Computed values

Task: estimate the HSE06 result for a Nb atom occupying a Hf lattice site paired with interstitial F in monoclinic hafnium dioxide (space group No. 14) (charge -2, spin 1, about C1 symmetry, nucleus: Hf with 7 O at 2.03 to 2.35 Å and 1 F at 2.27 Å, 3.38 Å from the atom with the most spin) (remark: hardly checked against measurements for such a metal; the isotropic part lacks core polarization).
Answer: isotropic component of the ¹⁷⁷Hf hyperfine tensor 5.19 MHz and axial part (A∥ − A$_{iso}$)/2 of the ¹⁷⁷Hf hyperfine tensor -0.15 MHz

Task: estimate the r2SCAN on HSE06 geometries result for a Hf atom occupying an Al lattice site paired with a Hf atom occupying an Al lattice site in wurtzite aluminum nitride (space group No. 186) (charge +1, spin 1/2, about Cs symmetry, nucleus: Hf with 4 N at 2.03 to 2.08 Å, part of the defect and with the most spin, mean of 2 alike) (remark: hardly checked against measurements for such a metal; the orbital term is left out, and may be large; the isotropic part lacks core polarization).
Answer: isotropic component of the ¹⁷⁷Hf hyperfine tensor 52.6 MHz and axial part (A∥ − A$_{iso}$)/2 of the ¹⁷⁷Hf hyperfine tensor 24.6 MHz

Task: estimate the DD-PBE0 on HSE06 geometries result for a Ta atom occupying a Hf lattice site paired with an Y atom occupying a Zr lattice site in HZO (space group No. 7) (polar orthorhombic phase, Hf and Zr in alternate (001) planes, charge +1, spin 1/2, about C1 symmetry, nucleus: Hf with 7 O at 2.05 to 2.21 Å, 2.16 Å from the atom with the most spin) (remark: a lower, rearranged state exists; the isotropic part lacks core polarization).
Answer: isotropic component of the ¹⁷⁷Hf hyperfine tensor -19.7 MHz and axial part (A∥ − A$_{iso}$)/2 of the ¹⁷⁷Hf hyperfine tensor 0.65 MHz

Q: What does PBEsol on HSE06 geometries give for Hf on Y's site next to interstitial O in cubic Y2O3 (space group Ia-3) (charge 0, spin 1/2, on the Y site with 6 O at a mean 2.28 Å, about C1 symmetry, nucleus: Hf with 7 O at 2.11 to 2.23 Å, part of the defect, 2.11 Å from the atom with the most spin) (remark: this charge is never the stable one; the isotropic part lacks core polarization)?
A: The isotropic component of the ¹⁷⁷Hf hyperfine tensor is -20.2 MHz and the axial part (A∥ − A$_{iso}$)/2 of the ¹⁷⁷Hf hyperfine tensor is -0.74 MHz.

Task: estimate the HSE06 result for a Hf atom occupying a Si lattice site paired with a S atom occupying an O lattice site in quartz (silicon dioxide) (space group No. 154) (charge -1, spin 1/2, about C1 symmetry, nucleus: Hf with 3 O at 1.94 to 1.97 Å and 1 S at 2.42 Å, part of the defect and with the most spin) (remark: hardly checked against measurements for such a metal; this charge is never the stable one; the orbital term is left out, and may be large; the isotropic part lacks core polarization).
Answer: isotropic component of the ¹⁷⁷Hf hyperfine tensor 277 MHz and axial part (A∥ − A$_{iso}$)/2 of the ¹⁷⁷Hf hyperfine tensor 16.1 MHz

Q: What does HSE06 give for a P atom occupying a Si lattice site paired with a Hf vacancy in hafnium orthosilicate (space group No. 141) (charge 0, spin 1/2, about C1 symmetry, nucleus: Hf with 8 O at 1.97 to 2.36 Å, 2.36 Å from the atom with the most spin) (remark: this charge is never the stable one; the isotropic part lacks core polarization)?
A: The isotropic component of the ¹⁷⁷Hf hyperfine tensor is -11.9 MHz and the axial part (A∥ − A$_{iso}$)/2 of the ¹⁷⁷Hf hyperfine tensor is -0.50 MHz.

Task: estimate the HSE06 result for a Hf atom occupying an Al lattice site paired with a Zr atom occupying an Al lattice site in α-aluminium oxide (charge +1, spin 1/2, about C3 symmetry, nucleus: Hf with 6 O at 2.00 to 2.13 Å, part of the defect, 2.75 Å from the atom with the most spin) (remark: hardly checked against measurements for such a metal; the orbital term is left out, and may be large; the isotropic part lacks core polarization).
Answer: isotropic component of the ¹⁷⁷Hf hyperfine tensor 4.21 MHz and axial part (A∥ − A$_{iso}$)/2 of the ¹⁷⁷Hf hyperfine tensor 4.24 MHz